Calculated properties

## Li (100) (Im3̄m) on top of ScSb (100) (Fm3̄m)
r2SCAN+rVV10 results
work of separation: 1.28 J/m²
shortest distance across: 2.75 Å
contact potential: -1.24 eV

## MoSe2 on HfNCl
r2SCAN+rVV10 with HSE06 band edges results
remark: this method failed a lab check: barrier for holes
hole barrier from the lower sheet into the upper: -1.89 eV

## Hf (0001)/monolayer MoSSe (S side down) junction
r2SCAN+rVV10 results
remark: the sheet didn't stay whole
unrelaxed work of separation: 3.40 J/m²
spacing: 1.74 Å
work function of the contact: 4.51 eV
change of vacuum level on adding the sheet: -0.188 eV

## rock-salt BaO in Fm-3m
r²SCAN results
density: 5.98 g/cm³
energy above competing phases: -511 meV/atom
cohesive energy: 5.20 eV/atom
experimental value: density = 5.992 g/cm³, cohesive energy = 5.09 eV per atom

## Sb₂Te (0001) (P3̄m1)/TeO₂ (101) (P4₁2₁2) interface
r2SCAN+rVV10 with HSE06 band edges results
remark: this method failed a lab check: a barrier's change between two metals on one substrate
electron barrier: 1.47 eV
hole barrier: 2.65 eV

## RbF (100) (Fm3̄m) on top of Sr₃Ti₂O₇ (001) (I4/mmm)
r2SCAN+rVV10 results
work of separation: 0.908 J/m²
shortest distance across: 2.60 Å
interface dipole: -1.26 eV

## Al (110) (Fm3̄m) on top of Ba₂BiSbO₆ (101̄4) (R3̄), fit 2
r2SCAN+rVV10 results
shortest distance across: 1.75 Å
interface dipole: 0.476 eV

## In (101)/monolayer SnSe junction
r2SCAN+rVV10 results
unrelaxed work of separation: 0.538 J/m²
spacing: 3.12 Å
work function of the contact: 3.95 eV
change of vacuum level on adding the sheet: 0.0281 eV

## RbHgF₃ (110) (Pm3̄m)/CuInSe₂ (110) (I4̄2d)
r2SCAN+rVV10 with HSE06 band edges results
valence offset (film less substrate): -1.40 eV
conduction offset (film less substrate): 0.0815 eV

## BaI₂ (001) (Pnma) on top of Al₂O₃ (011̄2) (R3̄c), fit 2
r2SCAN+rVV10 results
work of separation: 0.593 J/m²
shortest distance across: 2.72 Å
interface dipole: -0.403 eV

## I-4 Ni3P(101) on P42/mnm MgTa2O6(100)
r2SCAN+rVV10 with HSE06 band edges results
remark: this method failed a lab check: a barrier's change between two metals on one substrate
electron barrier: 0.972 eV
hole barrier: 3.47 eV

## Mo0.5W0.5Te2 on MoS2
r2SCAN+rVV10 with HSE06 band edges results
remark: this method failed a lab check: barrier for holes
hole barrier from the lower sheet into the upper: -1.26 eV